Computed values

formula & space group & theory & result \\
\hline
BaAu₃Si & R3m & r²SCAN & average Bader volume of Ba 25.2 Å^3; average Bader volume of Au 26.4 Å^3; average Bader volume of Si 12.1 Å^3 \\
BaPd₃Ag₂ & P6/mmm & r²SCAN & average Bader volume of Ba 24.8 Å^3; average Bader volume of Pd 20.5 Å^3; average Bader volume of Ag 18.2 Å^3 \\
Ni₂ZnGa & P4/mmm & r²SCAN & average Bader volume of Ni 12.0 Å^3; average Bader volume of Zn 11.0 Å^3; average Bader volume of Ga 11.9 Å^3 \\
Ca₂HfZrN₄ & P2/m & r²SCAN & average Bader volume of Ca 11.6 Å^3; average Bader volume of Hf 10.8 Å^3; average Bader volume of Zr 10.9 Å^3; average Bader volume of N 15.1 Å^3 \\
BaCd2SbP & P3m1 & r2SCAN+rVV10 & average Bader volume of Ba 27.8 Å^3; average Bader volume of Cd 23.1 Å^3; average Bader volume of Sb 38.5 Å^3; average Bader volume of P 31.1 Å^3 \\
Hf₅NbRu₆ & Immm & r²SCAN & average Bader volume of Hf 12.7 Å^3; average Bader volume of Nb 13.8 Å^3; average Bader volume of Ru 20.4 Å^3 \\
Sc4Pt2ZnGa & R-3m & r²SCAN & average Bader volume of Sc 10.9 Å^3; average Bader volume of Pt 29.7 Å^3; average Bader volume of Zn 19.7 Å^3; average Bader volume of Ga 22.0 Å^3 \\
TlNbOCl₄ & C2 & r2SCAN+rVV10 & average Bader volume of Tl 28.4 Å^3; average Bader volume of Nb 10.4 Å^3; average Bader volume of O 14.7 Å^3; average Bader volume of Cl 28.3 Å^3 \\
C₁₃H₁₆N₂O₂ & Cc & r2SCAN+rVV10 & average Bader volume of C 9.1 Å^3; average Bader volume of H 6.1 Å^3; average Bader volume of O 15.9 Å^3; average Bader volume of N 13.2 Å^3 \\
SrZrO₃ & C2/m & r²SCAN & average Bader volume of Sr 17.9 Å^3; average Bader volume of Zr 10.7 Å^3; average Bader volume of O 16.0 Å^3 \\
La₃Ir₂In₄ & P-6 & r²SCAN & average Bader volume of La 22.8 Å^3; average Bader volume of Ir 27.4 Å^3; average Bader volume of In 25.4 Å^3 \\
Sr2SnTeSe5 & Cmc21 & r2SCAN+rVV10 & average Bader volume of Sr 20.4 Å^3; average Bader volume of Sn 21.4 Å^3; average Bader volume of Te 28.2 Å^3; average Bader volume of Se 34.2 Å^3 \\
Sr₄Pd₂Ag₃ & C2/m & r²SCAN & average Bader volume of Sr 24.6 Å^3; average Bader volume of Pd 29.5 Å^3; average Bader volume of Ag 32.8 Å^3 \\
NaNd2IrO6 & P21/c & r²SCAN & average Bader volume of Na 6.9 Å^3; average Bader volume of Nd 16.4 Å^3; average Bader volume of Ir 11.1 Å^3; average Bader volume of O 13.1 Å^3 \\
Ni₈Ge₂Sb & C2/m & r²SCAN & average Bader volume of Ni 11.2 Å^3; average Bader volume of Ge 12.7 Å^3; average Bader volume of Sb 16.9 Å^3 \\
PdAu₃I₈ & C2/m & r2SCAN+rVV10 & average Bader volume of Pd 20.4 Å^3; average Bader volume of Au 23.9 Å^3; average Bader volume of I 40.1 Å^3 \\